Computed values

When YbPdBi (F-43m) is measured, a = 6.59 Å (MgAgAs type). DFT-PBE gives YbPdBi (F-43m, #216) a crystal density of 10.55 g/cm^3, a nearest-neighbor distance averaged over all atoms of 2.923 Å, a lattice parameter a of 6.749 Å and a ⟨d⟩ from the Yb site to its 4 NNs of 2.923 Å.
DFT-PBEsol predicts that TlAsPb2N4 (I-4, #82) (at 4 GPa) has a crystal density of 9.959 g/cm^3, a nearest-neighbor distance averaged over all atoms of 2.073 Å and a ⟨d⟩ from the Pb site to its 4 NNs of 2.627 Å.
DFT-PBEsol predicts that ordered Ca0.5Sr0.5Hf0.5Zr0.5O3 (F-43m, #216) has a crystal density of 5.936 g/cm^3, a nearest-neighbor distance averaged over all atoms of 2.217 Å, a lattice parameter a of 8.204 Å and a ⟨d⟩ from the Ca site to its 12 NNs of 2.900 Å.
DFT-PBE predicts that MnFePt2 (Pmmm, #47) (remark: not the ground state) has a crystal density of 14.34 g/cm^3, a nearest-neighbor distance averaged over all atoms of 2.701 Å, a lattice parameter a of 2.803 Å, a length of lattice vector b of 3.678 Å, a c of 5.625 Å and a ⟨d⟩ from the Pt site to its 12 NNs of 2.740 Å.
DFT (r2SCAN) predicts that NaAsF4 (R-3m, #166) has a crystal density of 3.870 g/cm^3, a nearest-neighbor distance averaged over all atoms of 2.149 Å, a lattice parameter a of 3.830 Å, a c of 17.62 Å and a ⟨d⟩ from the As site to its 8 NNs of 2.196 Å.
DFT-PBEsol predicts that Zr5C2N3 (R-3m, #166) has a crystal density of 7.104 g/cm^3, a nearest-neighbor distance averaged over all atoms of 2.291 Å, a lattice parameter a of 3.257 Å, a c of 39.85 Å and a ⟨d⟩ from the Zr site to its 6 NNs of 2.303 Å.
Experiment gives In2O3 (cubic, Ia-3) a density of 7.18 g/cm³ (298 K). DFT (r2SCAN) predicts that In2O3 (P-3m1, #164) has a crystal density of 7.466 g/cm^3, a nearest-neighbor distance averaged over all atoms of 2.156 Å, a lattice parameter a of 3.420 Å, a c of 6.096 Å and a min. NN distance for In of 2.083 Å.
DFT-PBE gives Sc2AlRuO6 (R3, #146) a crystal density of 4.852 g/cm^3, a nearest-neighbor distance averaged over all atoms of 1.975 Å, a lattice parameter a of 5.180 Å, a c of 13.87 Å and a ⟨d⟩ from the Sc site to its 6 NNs of 2.139 Å.
In the lab, VO (Fm-3m) shows a density of 5.76 g/cm³ (cubic, defect NaCl type) and a = 4.073 Å (NaCl type, 298 K). DFT (LDA) gives rock-salt VO (Fm-3m) a crystal density of 6.492 g/cm^3, a nearest-neighbor distance averaged over all atoms of 2.046 Å, a lattice parameter a of 4.091 Å and a ⟨d⟩ from the O site to its 6 NNs of 2.046 Å.
DFT (r2SCAN) gives Fe7Co (Im-3m, #229) (+1% biaxial strain in the (001) plane) a crystal density of 8.036 g/cm^3, a nearest-neighbor distance averaged over all atoms of 2.472 Å, a shortest center-to-vertex distance in the Fe coordination polyhedron of 2.472 Å, a longest Fe–neighbour distance in the first coordination sphere of 2.472 Å and a relative change in the (001) interplanar spacing of -1.448 %.
DFT-PBEsol predicts that FeAg (Cmmm, #65) has a crystal density of 9.518 g/cm^3, a nearest-neighbor distance averaged over all atoms of 2.614 Å, a lattice parameter a of 3.046 Å, a length of lattice vector b of 4.249 Å, a c of 4.413 Å and a ⟨d⟩ from the Fe site to its 14 NNs of 2.823 Å.
DFT-PBEsol predicts that HfNbN2 (P4/mmm, #123) has a crystal density of 11.40 g/cm^3, a nearest-neighbor distance averaged over all atoms of 2.215 Å, a lattice parameter a of 3.133 Å, a c of 4.445 Å and a ⟨d⟩ from the Nb site to its 6 NNs of 2.218 Å.
DFT-PBEsol predicts that Ga2NAs (C2/m, #12) has a crystal density of 5.679 g/cm^3, a nearest-neighbor distance averaged over all atoms of 1.983 Å, a lattice parameter a of 12.29 Å, a length of lattice vector b of 3.546 Å, a c of 6.223 Å and a β angle of the conventional unit cell of 100.0 deg.
DFT-PBEsol gives MgFe6Ga6 (P6/mmm, #191) a crystal density of 7.444 g/cm^3, a nearest-neighbor distance averaged over all atoms of 2.499 Å, a lattice parameter a of 4.923 Å, a c of 8.267 Å and a ⟨d⟩ from the Fe site to its 10 NNs of 2.494 Å.
When PbSnO3 (phase not stated) is measured, the density is 8.1 g/cm³. DFT (LDA) predicts that cubic perovskite PbSnO3 (Pm-3m, #221) has a crystal density of 9.436 g/cm^3, a nearest-neighbor distance averaged over all atoms of 2.186 Å, a lattice parameter a of 4.037 Å and a ⟨d⟩ from the Pb site to its 12 NNs of 2.855 Å.
DFT (r2SCAN) predicts that Co3NiSi8 (Pm-3m) (+1% uniaxial strain along [110]) has a crystal density of 5.051 g/cm^3, a nearest-neighbor distance averaged over all atoms of 2.300 Å, a shortest center-to-vertex distance in the Co coordination polyhedron of 2.297 Å, a longest Co–neighbour distance in the first coordination sphere of 2.305 Å and an average transverse strain of -0.323 %.
rVV10 gives Sn3TiS5Se3 (P3m1, #156) a crystal density of 4.636 g/cm^3, a nearest-neighbor distance averaged over all atoms of 2.621 Å, a lattice parameter a of 3.739 Å, a c of 23.71 Å and a ⟨d⟩ from the Sn site to its 6 NNs of 2.659 Å.
DFT-PBEsol predicts that YbAu2In (Fm-3m, #225) (+1.5% biaxial strain in the (111) plane) has a crystal density of 13.97 g/cm^3.
DFT-PBEsol predicts that YAl7N8 (P4/mmm, #123) has a crystal density of 4.347 g/cm^3, a nearest-neighbor distance averaged over all atoms of 1.975 Å, a lattice parameter a of 3.013 Å, a c of 16.40 Å and a ⟨d⟩ from the Al site to its 6 NNs of 2.090 Å.
DFT-PBEsol gives In3BP4 (R3m, #160) a crystal density of 4.543 g/cm^3, a nearest-neighbor distance averaged over all atoms of 2.329 Å, a lattice parameter a of 3.933 Å, a c of 39.21 Å and a ⟨d⟩ from the B site to its 4 NNs of 2.240 Å.
DFT-PBEsol predicts that HfSiC2 (P3m1, #156) (P3m1 order with 12% unlike pairs) has a crystal density of 7.398 g/cm^3, a nearest-neighbor distance averaged over all atoms of 1.984 Å, a lattice parameter a of 3.298 Å and a c of 21.99 Å.
Experimentally, unstrained Hf3N4 (cubic (c-Hf3N4), I-43d) has a density of 13.06 g/cm³. DFT-PBEsol predicts that Hf3N4 (I-43d) (+1.6% biaxial strain in the (001) plane) has a crystal density of 9.260 g/cm^3, a nearest-neighbor distance averaged over all atoms of 2.038 Å, a shortest center-to-vertex distance in the N coordination polyhedron of 2.037 Å, a longest N–neighbour distance in the first coordination sphere of 2.054 Å and a relative change in the (001) interplanar spacing of -2.835 %.
DFT-PBEsol predicts that Tl2Te5 (I4/m, #87) has a crystal density of 7.395 g/cm^3, a nearest-neighbor distance averaged over all atoms of 2.923 Å, a lattice parameter a of 7.968 Å, a c of 7.404 Å and a ⟨d⟩ from the Tl site to its 4 NNs of 2.908 Å.
Measurements on CsPbBr3 (Pm-3m) find a = 5.874 Å (perovskite, high-temperature form). Measurements on CsPbBr3 (orthorhombic, Pnma) find a density of 4.86 g/cm³. DFT-PBEsol predicts that cubic perovskite CsPbBr3 has a crystal density of 4.743 g/cm^3, a nearest-neighbor distance averaged over all atoms of 3.182 Å, a lattice parameter a of 5.877 Å and a ⟨d⟩ from the Br site to its 2 NNs of 2.939 Å.